r2SCAN predicts that triclinic Ni2La3CaSi2 (space group P1) (cell parameters taken from CaLa3Pt2Si2) has a ⟨d_NN⟩ of 2.617 angstrom and a mean distance between the nickel site and the 2 closest atoms of 2.361 angstrom.
r2SCAN predicts that orthorhombic Sn3Mg4 (space group Immm) (shear strain of +1.8% between the [100] and [010] directions) has a ⟨d_NN⟩ of 3.105 angstrom, a distance from magnesium to the closest atom in its first coordination shell of 3.058 angstrom and a maximum first-shell Mg–neighbour separation r_max of 3.339 angstrom.
r2SCAN predicts that rhombohedral PbCdMg3O6 (space group R3m) (cell parameters taken from Mg3CdSnO6) has a ⟨d_NN⟩ of 2.005 angstrom and a mean distance between the lead site and the 5 closest atoms of 2.158 angstrom.
r2SCAN predicts that trigonal Al2FeV3C2 (space group P3m1) (+2% (0001) biaxial strain, out-of-plane dimension fixed) has a ⟨d_NN⟩ of 2.184 angstrom, a distance from carbon to the closest atom in its first coordination shell of 1.995 angstrom and a maximum first-shell C–neighbour separation r_max of 2.032 angstrom.